Simulation summary

Calculations on the band of the S-H stretch of SH bonded to Ge (one mode per cell) on SH/H-terminated Ge(100)-(2×1) (one of each per dimer, all SH on the same side of the dimer row) (cell covering 1.3 square nanometres) with rev-vdW-DF2 yield a mean bond length ⟨r⟩ of the stretching bonds of 1.359 angstrom.